| crystal | space group | case | experiment | functional | remark | result |
|---|---|---|---|---|---|---|
| AsRu$_5$Ta$_2$ (100) surface | Pbam | 5.4 Å thick film | - | r2SCAN+D3(BJ)-ATM | - | work function Φ 4.23 eV |
| As$_2$BaIrNi | I$\bar{4}$m2 | neutral nickel self-interstitial, 25-atom simulation cell | - | DFT (LDA) | - | density of states within about 0.4 eV of the Fermi energy 0.580 states/eV per atom |
| O$_3$Sr | Aea2 | - | - | DFT (PBEsol) | - | CBM effective mass 1.23 m0 |
| Cl$_6$CrRbV (11$\bar{2}$0) surface | P312 | 6.2 Å thick film | - | DFT (PBEsol) | - | electron affinity (EA) 4.90 eV |
| InLaPdPt | - | (10$\bar{1}$0) thin film, thickness ~8 Å, Lu replacing the outermost La atoms | - | hybrid DFT (HSE06) | - | density of states within about 0.2 eV of the Fermi energy 0.477 states/eV per atom |
| GeS$_2$ (germanium disulphide) | Fdd2 | substitutional iodine impurity at the sulfur site (site 2 of 3), 1 in every 24 substituted | undoped GeS2 (phase not stated): band gap 3.4 eV | HISS | doubtful | calculated largest spacing between adjacent energy levels near the Fermi level 1.328 eV |
| Ca$_2$GePt$_2$ (100) surface | Fdd2 | 7.3 Å thick film | - | DFT (PBEsol) | - | density of states within about 0.2 eV of the Fermi energy 0.617 states/eV per atom |
| In2Ga3As3Sb2 | Imm2 | (100) surface, 8.5 Å film | - | DFT (r2SCAN) | - | electron affinity (EA) 3.87 eV |
| O$_3$VZn | Cmcm | - | - | DFT (r2SCAN) | - | maximum atom-resolved spin moment 1.031 Bohr magnetons |
| BeHgS$_2$ (110) surface | I$\bar{4}$2d | 3.8 Å thick film | - | WC | doubtful: it includes the strain energy of another functional's geometry | surface formation energy 0.35 J/m² |
| CdS$_2$Zn | Cm | neutral vacant sulfur site (site 2 of 4), 32-atom simulation cell | - | HISS | - | calculated largest spacing between adjacent energy levels near the Fermi level 3.101 eV; calculated energy of the lowest unoccupied state relative to the highest occupied state 3.101 eV |
| La$_3$LuO$_6$ | Cm | - | - | DFT (PBEsol) | doubtful | orientationally averaged effective hole mass (harmonic average) 2.666 m0 |
| Co$_3$Fe$_5$ (100) surface | I4/mmm | 9.9 Å thick film | - | DFT (r2SCAN) | doubtful | spin polarisation near the Fermi level -34.28 % |
| SrCa3Zn | Cm | (010) surface, 8.2 Å film | - | AM05 | - | density of states within about 0.2 eV of the Fermi energy 0.966 states/eV per atom |
| Rh$_7$Ru | Fm$\bar{3}$m | neutral vacant rhodium site (next to 12 Rh), 32-atom simulation cell | - | DFT (r2SCAN) | - | mean radial shift ⟨Δr⟩ of the defect's first neighbours (negative if inward) -0.019 Å; maximum host-atom displacement 0.019 Å |
| Ag$_5$Sn$_2$ | P$\bar{1}$ | substitutional gold impurity at the silver site (next to 8 Ag and 4 Sn), 1 in every 20 substituted | - | WC | - | density of states within about 0.4 eV of the Fermi energy 0.310 states/eV per atom |